First-principles data

With r²SCAN, we obtain for tetragonal IrGe2 (space group I4/mcm, #140) a Bader partial charge averaged over Ir sites of -0.82 e and a Bader partial charge averaged over Ge sites of 0.41 e. With r²SCAN, we obtain for orthorhombic SrYCu10 (space group Pmmm, #47) a hyperbolic spectral bandwidth Δ(ħω) of 0.00 eV and a mean imaginary dielectric constant ε₂ due to interband transitions at wavelengths of 800 to 2500 nm of 35. With r²SCAN, we obtain for trigonal Fr2NaCrH6 (space group P-3m1, #164) a magnitude of ms(Cr) with SOC of 2.17 Bohr magnetons. Calculations on monoclinic K4Tl3Br8 (space group C2/m, #12) with r²SCAN+rVV10 yield a nearest-neighbour Tl–Br distance of 3.15 Å and a nearest-neighbour K–Br distance of 3.18 Å. With r²SCAN+U, we obtain for cubic Li4VF7 (space group F-43m, #216) a magnetization of 0.16 T. With HSE, we obtain for monoclinic AuP2O6 (space group C2/c, #15) a max abs(m) in Au atomic spheres of 0.59 Bohr magnetons. Calculations on orthorhombic Ba3P3O10Cl (space group Pca2_1, #29) with r²SCAN yield an average Bader volume per Ba atom of 24.8 Å³, an average Bader volume per P atom of 2.9 Å³, an average Bader volume per O atom of 16.4 Å³ and an average Bader volume per Cl atom of 35.1 Å³. Calculations on tetragonal ScNbCoRu (space group P4mm, #99) with r²SCAN yield a Vzz at the Sc nucleus of -0.66 ×10²¹ V/m², a η of the EFG at Sc of 0.00, a Sc quadrupolar coupling magnitude of 3.51 MHz, a Sc NQR frequency ν_NQR (highest line) of 0.751 MHz, a Vzz at the Nb nucleus of 2.45 ×10²¹ V/m² and a η of the EFG at Nb of 0.00.